Computed values

HZO (HfZrO$_{4}$) (space group #7), lanthanum–scandium defect pair (LaHf–ScHf), polar orthorhombic phase, Hf and Zr in alternate (001) planes, charge -1, spin 1/2, about C1 symmetry, nucleus: Zr with 7 O at 2.03 to 2.30 Å, 3.96 Å from the atom with the most spin
functional: PBEsol on HSE06 geometries
remark: this charge is never the stable one; the isotropic part is numerically unsure by about 3 MHz; the isotropic part lacks core polarization
a$_{iso}$(⁹¹Zr): -16.2 MHz

baddeleyite (zirconium oxide), chlorine–fluorine defect pair (Cl$_\text{O}$–F$_\text{i}$), charge -1, spin 1/2, on the O site with 3 Zr at a mean 2.09 Å, about C1 symmetry, nucleus: Zr with 6 O at 2.12 to 2.30 Å and 1 Cl at 2.48 Å, with the most spin
functional: r²SCAN on HSE06 geometries
remark: hardly checked against measurements for such a metal; much of the isotropic part may be the PAW potential's error; the isotropic part is numerically unsure by about 3 MHz; the orbital term is left out, and may be large; the isotropic part lacks core polarization; in a test radical the isotropic part was over 25% off the all-electron value
a$_{iso}$(⁹¹Zr): 60.9 MHz